First-principles data

At the r2SCAN level, AlAs₃Bi₃In₅ (P3m1) (-2% strain applied along the [112̄0] axis) shows an a of 4.505 Å, a density of 6.280 g/cm³, a ⟨d_NN⟩ of 2.666 Å, a d_min(In–first shell) of 2.641 Å, a maximum distance from In to its first-shell neighbors of 2.918 Å and an avg. transverse strain ε_T of 0.593 %.

According to r2SCAN, Al₆RhSr (P4/mmm) has an a of 4.293 Å, a length of lattice vector c of 8.563 Å, a density of 3.709 g/cm³ and a ⟨d_NN⟩ of 2.645 Å.

According to r2SCAN, Cu3TaS2Te2 (Cmm2) has an a of 7.975 Å, a lattice constant b of 8.298 Å, a length of lattice vector c of 5.691 Å, a density of 6.092 g/cm³, a ⟨d_NN⟩ of 2.395 Å and a d_min(S–first shell) of 2.305 Å.

At the r2SCAN level, CuIr₂La₂ (Immm) shows an a of 4.312 Å, a lattice constant b of 5.817 Å, a length of lattice vector c of 8.525 Å, a density of 11.27 g/cm³ and a ⟨d_NN⟩ of 2.743 Å.